First-principles data

Compound & Symmetry & Functional & Remark & Energy of mixing from Cu2HfS3 and Cu2HfSe3 in the P21/m structure [meV/atom] \\
\hline
monoclinic Cu$_{2}$HfSSe$_{2}$ & P2$_{1}$/m & LDA (VWN) & doubtful: it includes the strain energy of another functional's geometry & -9.500 \\